Computed values

MS0 gives tetragonal Mg-Zr-Rh compound MgZr2Rh (space group P4mm, No. 99) (at 4.5 GPa) a volume per atom of 18.7 Å³ per atom.

SOGGA predicts that monoclinic BaSr5SSe3Te2 (space group Cm, No. 8) (-1.6% uniaxial strain along [100]) has an energy relative to the unstrained structure of 2.199 meV per atom and a uniaxial stress σ (positive in tension) of -1.386 GPa.

PBEsol predicts that hexagonal Pt-Al compound Pt3Al (space group P-6m2, No. 187) (on the lattice of Au3Al) (remark: doubtful) has an average band velocity magnitude at E_F of 5.424 10⁵ m/s.

r2SCAN gives orthorhombic SnGeSi2O8 (space group Cmm2, No. 35) (remark: without LO-TO splitting) a top zone-centre optical mode of 896 1/cm.

HSE06+D3 predicts that monoclinic hafnium sulfide HfS3 (space group P21/m, No. 11) (+4.5% uniaxial strain along [010]) has a wavenumber of the lowest-lying optical phonon at the Brillouin zone centre (negative if imaginary) of 69.95 1/cm.

r2SCAN+D4 predicts that monoclinic indium gallium antimonide InGaSb2 (space group Cm, No. 8) has a volume per atom of 31.6 Å³ per atom.

vdW-DF predicts that trigonal zirconium niobium rhenium sulfide ZrNb2ReS8 (space group P3m1, No. 156) (+1.6% biaxial strain in the (0001) plane) (remark: doubtful: a missing or small moment may come from starting with too little spin, or none) has a largest on-site spin moment of 0.007 μB.

MACE-MPA-0+D3(BJ) (machine-learned potential) gives monoclinic Sr2Sc2O2S3 (space group C2/m, No. 12) a wavenumber of the lowest-lying optical phonon at the Brillouin zone centre (negative if imaginary) of 88.11 1/cm.

HLE17 predicts that tetragonal In2SeBr4 (space group I4/mmm, No. 139) has a computed lowest direct band-gap energy E_dir of 1.868 eV.

PBEsol predicts that CsRbS (space group F-43m) has an effective mass of electrons of 0.34 m0.

PBEsol+DMFT gives cubic lead iron tungsten oxide Pb2FeWO6 (space group Fm-3m, No. 225) a max. long-lived d moment (PM state) of 3.809 μB and a maximum equal-time d-shell moment of 3.845 μB.

r2SCAN predicts that YLuPSbO8 (space group I-4m2) (on the lattice of YLuPAsO8) has a static k value of 11.9.

PBEsol predicts that La2PdGa (space group P4/mmm) has an E_form of -0.62 eV atom⁻¹.

PBEsol predicts that cubic cerium yttrium oxide Ce3YO (space group Pm-3m, No. 221) (at 0.5 GPa) has a volume per atom of 22.8 Å³ per atom.

DD-r2SCANH gives tetragonal indium aluminum phosphide InAl4P5 (space group I-4m2, No. 119) a computed lowest direct band-gap energy E_dir of 2.546 eV.

r2SCAN predicts that tetragonal barium magnesium lead silicide BaMg4Pb2Si (space group P4/mmm, No. 123) has a computed energy gap of 0.00 eV.

r2SCAN gives CuAu-ordered CuInTe2 (space group P-4m2) (remark: without LO-TO splitting) a top zone-centre optical mode of 178 1/cm.

optB86b-vdW predicts that tetragonal Mg-Zr-Sn compound MgZr2Sn (space group P4/mmm, No. 123) has an E_form of -0.33 eV atom⁻¹.

HSE06 gives tetragonal Fe-Mn compound FeMn4 (space group I4/m, No. 87) (at 12 GPa) a volume per atom of 14.0 Å³ per atom.

rVV10 predicts that Hf3ZrS5Te3 (space group P3m1) has an E_form of -1.34 eV atom⁻¹.

PBEsol gives tetragonal Ta-Al compound TaAl (space group P4/nmm, No. 129) a density of electronic states g(E) within roughly 0.2 eV on either side of the Fermi level of 0.645 states/eV per atom, an average band velocity magnitude at E_F of 4.685 10⁵ m/s, an isotropically averaged Drude plasma energy of 5.040 eV, an in-plane Drude plasma frequency of 5.226 eV, a c-axis Drude plasma frequency of 4.646 eV and an orientationally averaged ρλ figure of merit of 10.20 10⁻¹⁶ Ω m².

HISS gives tetragonal NaLiSrSiO4 (space group I-4, No. 82) a polycrystalline longitudinal sound velocity of 6.597 km s⁻¹, a speed of sound (shear waves, polycrystal) of 3.680 km s⁻¹ and a θ_D^el of 535.7 K.

GLLB-SC predicts that monoclinic Li3BrICl (space group Cc, No. 9) (+1.5% biaxial strain in the (100) plane) has a computed energy gap of 7.65 eV.

HSE06 gives monoclinic SrSnHgO2Br2 (space group Cm, No. 8) a computed lowest direct band-gap energy E_dir of 3.298 eV.

r2SCAN gives tetragonal iron carbide Fe2C (space group I4/mcm, No. 140) (remark: without LO-TO splitting) a top zone-centre optical mode of 458 1/cm.

HSE06 predicts that rhombohedral La-Ag-Zn compound LaAgZn2 (space group R-3m, No. 166) (remark: doubtful: it includes the strain energy of another functional's geometry) has an E_form of -0.25 eV atom⁻¹.

PBEsol gives orthorhombic Re-Co-Ni-Sn compound Re4CoNiSn6 (space group Immm, No. 71) a volume per atom of 19.0 Å³ per atom.

HSE06 gives orthorhombic Cs2GeP2 (space group Ibam, No. 72) (-3.6% biaxial strain in the (100) plane, other dimensions held) a computed lowest direct band-gap energy E_dir of 2.420 eV, an energy relative to the unstrained structure of 18.31 meV per atom and a mean in-plane stress σ_∥ (positive = tensile) of -2.535 GPa.

HSE06 gives In2CoNiSb2 (space group R3m) (+1% biaxial strain in the (10-10) plane, other dimensions held) a computed energy gap of 0.00 eV.

HSE06 predicts that tetragonal Zr-Ti-Cu-Cd compound ZrTi2CuCd2 (space group I4/mmm, No. 139) has an E_form of -0.07 eV atom⁻¹.

PET-OMat-S (machine-learned potential) predicts that tetragonal V-Re compound V3Re5 (space group P4/mmm, No. 123) has a c44 of 136.8 GPa, a Poisson's ratio (Voigt–Reuss–Hill average) of 0.294, a polycrystalline longitudinal sound velocity of 5.445 km s⁻¹, a speed of sound (shear waves, polycrystal) of 2.941 km s⁻¹ and a θ_D^el of 402.5 K.

PBEsol predicts that tetragonal Ir-Rh-Zn compound Ir2RhZn (space group I-4m2, No. 119) has an orientationally averaged ρλ figure of merit of 10.54 10⁻¹⁶ Ω m², a basal-plane resistivity scaling figure of merit (ρ_0λ) of 9.632 10⁻¹⁶ Ω m², a ρλ figure of merit for c-axis transport of 12.98 10⁻¹⁶ Ω m², a Poisson's ratio (Voigt–Reuss–Hill average) of 0.306, a polycrystalline longitudinal sound velocity of 5.229 km s⁻¹ and a speed of sound (shear waves, polycrystal) of 2.766 km s⁻¹.